* alpha-PbO2-type tin dioxide in Pbcn, B(Sn) center, 1 in 8: GGA-PBEsol ΔE_sub 2.5 eV
* Hf5Si3 in P6_3/mcm, vanadium incorporated on the silicon sublattice, 1 in 12: r²SCAN ΔE_sub 3.0 eV
* Al4Ca3Pd4 in I-42m, Ni(Pd) center, 1 in 12: HSE ΔE_sub 1.3 eV
* CaBiO2I in Cmcm, F substituting for O, 1 in 12: GGA-PBEsol ΔE_sub 0.4 eV
* Te8TiWZr2 in P-1, Ta(Zr) center, 1 in 6: rVV10 ΔE_sub 1.5 eV
* CuNi4Ta in F-43m, Al(Ni) center, 1 in 16: SevenNet-0 (machine-learned potential) ΔE_sub -1.1 eV
* FeMnSi2Zr in I-4m2, Mo(Zr) center, 1 in 5: TM (remark: doubtful: it includes the strain energy of another functional's geometry) ΔE_sub 2.7 eV
* Cu2MgSnTe4 in I-42m, Ga(Sn) center, 1 in 4: r²SCAN ΔE_sub -0.4 eV
* AsBa2 in Pnma, Ge(As) center, 1 in 8: PET-MAD-S 1.6 (machine-learned potential) ΔE_sub 1.1 eV
* Ba3PtSr in R-3m, Ca(Sr) center, 1 in 7: GGA-PBEsol ΔE_sub 0.1 eV
* rock-salt titanium carbide in Fm-3m, Cr(Ti) center, 1 in 16: GGA-PBEsol ΔE_sub 2.2 eV
* Al2BP2As in P3m1, Se substituting for P (next to 1 B), 1 in 18: LDA (remark: doubtful: it includes the strain energy of another functional's geometry) ΔE_sub 0.7 eV
* FeSSe in P2_1/c, Sb(S) center, 1 in 8: PET-OMat-S (machine-learned potential) ΔE_sub 1.3 eV
* ScZr3Sn2 in P-4m2, Si substituting for Sn, 1 in 8: r2SCAN+SOC ΔE_sub -0.4 eV
* Nb7Ti in I4/mmm, Hf(Nb) center (site 1 of 3), 1 in 28: r2SCAN+SOC ΔE_sub 0.3 eV
* cobalt monosilicide (CoSi) in P2_1/c, Ir(Co) center, 1 in 16: PET-OMat-S (machine-learned potential) ΔE_sub 0.1 eV
* As4Ga6PSb in Pmm2, Te(As) center (site 3 of 4), 1 in 8: LDA (remark: doubtful: it includes the strain energy of another functional's geometry) ΔE_sub 0.9 eV
* HfPt2S2Se4 in P3m1, Cl(S) center (next to 3 Hf), 1 in 8: rVV10 ΔE_sub 0.1 eV
* CoNiSi3Ta in R3m, Al(Si) center (next to 3 Co and 1 Ni), 1 in 12: r2SCAN+SOC ΔE_sub 0.5 eV
* TaMoN in P4/nmm, Pt substituting for Mo, 1 in 8: MACE-MPA-0 (machine-learned potential) ΔE_sub 0.8 eV
* AlGa2In3N6 in P2, P(N) center (next to 2 Ga and 2 In), 1 in 12: WC (remark: doubtful: it includes the strain energy of another functional's geometry) ΔE_sub 1.3 eV
* AlCTi2 MAX phase in P6_3/mmc, Sc(Ti) center, 1 in 16: r²SCAN ΔE_sub 0.7 eV
* CrNi5 in P-62m, Pd(Ni) center (next to 3 Cr and 9 Ni), 1 in 30: r²SCAN ΔE_sub 0.2 eV
* Co2PtV in P4/mmm, Cu(Co) center, 1 in 16: SevenNet-l3i5 (machine-learned potential) ΔE_sub 0.5 eV